{"formula": "intermetallic BaMgAuGa₂", "sg": "Imm2", "xc": "DFT (r2SCAN)", "average partial charge on barium by Bader partitioning [e]": 1.24, "average partial charge on magnesium by Bader partitioning [e]": 1.46, "average partial charge on gold by Bader partitioning [e]": -1.51, "average partial charge on gallium by Bader partitioning [e]": -0.60}
{"formula": "alpha-CsCl", "sg": "Pm-3m", "xc": "r2SCAN+rVV10", "average partial charge on cesium by Bader partitioning [e]": 0.85, "average partial charge on chlorine by Bader partitioning [e]": -0.85}